{"compound": "Mg3Zr", "space_group": "P4/mmm", "system": "neutral Mg vacancy (next to 12 Mg), 48-atom cell", "method": "SOGGA", "mean density of states in a window of roughly ±0.4 eV centred on E_F [states/eV per atom]": 0.654}
{"compound": "monoclinic MnAsSe4", "space_group": "C2/m, monoclinic", "method": "DFT-LDA", "V/N [Å3/atom]": 21}
{"compound": "rhombohedral CuCo3Ni2S8", "space_group": "R3m, rhombohedral", "system": "manganese incorporated on the nickel sublattice (Mn(Ni)) (4-fold site), on 1 of 4 sublattice sites", "method": "PET-OMat-S (machine-learned potential)", "ΔE_sub [eV]": -0.1}
{"compound": "B2 VRu", "space_group": "Pm-3m, cubic", "system": "gold incorporated on the vanadium sublattice (Au(V)), on 1 of 16 sublattice sites", "method": "r2SCAN+rVV10", "ΔE_sub [eV]": 0.5}
{"compound": "TiPt2Al", "space_group": "P4/mmm", "method": "r²SCAN", "mean density of states in a window of roughly ±0.2 eV centred on E_F [states/eV per atom]": 0.660, "average electron speed at the Fermi level [10⁵ m/s]": 3.716}
{"compound": "Ag4Cu", "system": "slab model of the (001) surface, ~11 Å thick ({103} of the parent tetragonal lattice), outermost Ag replaced by Pd", "method": "DFT-LDA", "workfunction [eV]": 5.2}
{"compound": "Ni2Cu2Al3", "space_group": "R3m", "system": "(11-20) surface, 5.4 Å film", "method": "r²SCAN", "mean density of states in a window of roughly ±0.2 eV centred on E_F [states/eV per atom]": 0.550}
{"compound": "cubic Yb4Bi3", "space_group": "I-43d, cubic", "method": "HSE", "mean density of states in a window of roughly ±0.4 eV centred on E_F [states/eV per atom]": 0.705}